We ran r²SCAN on LaTiNO2 (space group I212121) and found that its lattice parameter a is 5.615 Å, its unit-cell parameter b is 5.631 Å, its c-axis lattice parameter is 7.784 Å, its theoretical density is 6.282 g/cm^3 and its mean NN distance is 2.079 Å. When ordered Rb0.5K3.5MnO3 (space group C2/m) is calculated with PBE+U, the lattice parameter a is 12.37 Å, the unit-cell parameter b is 5.009 Å, the c-axis lattice parameter is 12.06 Å and the ∠(a, c) of the conventional cell is 93.40 degrees. When Ga2PN (space group P-4m2) (P222 order) is calculated with GGA-PBEsol, the lattice parameter a is 3.515 Å, the c-axis lattice parameter is 4.985 Å, the theoretical density is 4.973 g/cm^3 and the mean NN distance is 2.100 Å. When LiBiTiSnO6 (space group R3) is calculated with r²SCAN, the lattice parameter a is 5.470 Å, the c-axis lattice parameter is 27.67 Å, the theoretical density is 6.649 g/cm^3, the mean NN distance is 2.019 Å, the d_min(Li–first shell) is 2.137 Å and the first-shell Li bond distance (max.) is 2.284 Å.